First-principles data

Formula  Case  Method  Remark  Thermochemical onset at 0 K [eV]
gas-phase DEA reaction AlH₂(NH₃) + e⁻ → AlH(NH₃) + H⁻  -  r2SCAN-D4//ωB97X-D3(BJ)  not checked against measurements  2.06
EI fragmentation Rh(CO)(PF₃) + e⁻ → [PF₃]⁺ + Rh(CO) + 2e⁻ (gas phase)  -  ωB97M-V//ωB97X-D3(BJ)  not checked against measurements  12.73
gas-phase dissociative ionization e⁻ + ZnCl2(SMe2) → ZnCl(SMe2) + Cl⁺ + 2 e⁻  -  PBE0-D3(BJ)//ωB97X-D3(BJ)  not checked against measurements  17.50
electron-induced heterolytic cleavage of gas-phase LuF into the Lu cation and the F anion  -  PBE0-D3(BJ)//ωB97X-D3(BJ)  not checked against measurements  9.48
gas-phase dissociative electron attachment e⁻ + Mo(MeCp)(CO) → Mo(MeCp)⁻ + CO  -  B2GP-PLYP-D3(BJ)//ωB97X-D3(BJ)  not checked against measurements; a ground state's spin is unsure; spin-contaminated  1.69
gas-phase dissociative electron attachment e⁻ + SbH2(OEt) → SbH2⁻ + OEt  -  ωB97M-V//ωB97X-D3(BJ)  not checked against measurements; a structure keeps a stray imaginary mode  1.34
gas-phase ion-pair formation e⁻ + TMCTS → C3H13O4Si4⁺ (SMILES C[SiH]1O[SiH]O[SiH](C)O[SiH](C)O1) (rearranged) + CH3⁻ + e⁻  parent molecule: 2,4,6,8-tetramethylcyclotetrasiloxane  B2GP-PLYP-D3(BJ)//ωB97X-D3(BJ)  not checked against measurements  9.54
the gas-phase ion-pair formation e⁻ + PtOF2 → PtF2⁺ + O⁻ + e⁻  -  ωB97M-V//ωB97X-D3(BJ)  not checked against measurements; unsure, as CCSD(T) disagrees  12.16
the gas-phase dissociative ionization e⁻ + BH3(SMe2) → BH2(SMe2)⁺ + H + 2 e⁻  -  B2GP-PLYP-D3(BJ)//ωB97X-D3(BJ)  not checked against measurements  9.72
the gas-phase ion-pair formation e⁻ + WCl2(OH) → WCl2⁺ + OH⁻ + e⁻  -  ωB97M-V//ωB97X-D3(BJ)  not checked against measurements  11.19
gas-phase dissociative ionization e⁻ + SiMe3 → SiMe2⁺ + CH3 + 2 e⁻  -  PBE0-D3(BJ)//ωB97X-D3(BJ)  not checked against measurements  10.40
Cl-loss channel forming Ta(SiH₃)Cl₃⁻ in DEA to gaseous Ta(SiH₃)Cl₄  -  B2GP-PLYP-D3(BJ)//ωB97X-D3(BJ)  not checked against measurements  2.04
the gas-phase dissociative ionization e⁻ + IrOBr → IrBr + O⁺ + 2 e⁻  -  r2SCAN-D4//ωB97X-D3(BJ)  not checked against measurements  19.16
dissociative (e,2e) reaction of gas-phase NHCl leading to neutral NH and the Cl⁺ ion  -  r2SCAN-D4//ωB97X-D3(BJ)  not checked against measurements  15.80
gas-phase dissociative ionization e⁻ + Ru(dmbd) → Ru⁺ + dmbd + 2 e⁻  dmbd: 2,3-dimethylbutadiene  ωB97M-V//ωB97X-D3(BJ)  not checked against measurements; unsure, as CCSD(T) disagrees; an atom's spin-orbit lowering may be too small  9.24
gas-phase ion-pair formation e⁻ + Ru(EtCp)Me → Ru(EtCp)⁺ + CH3⁻ + e⁻  -  PBE0-D3(BJ)//ωB97X-D3(BJ)  not checked against measurements  8.51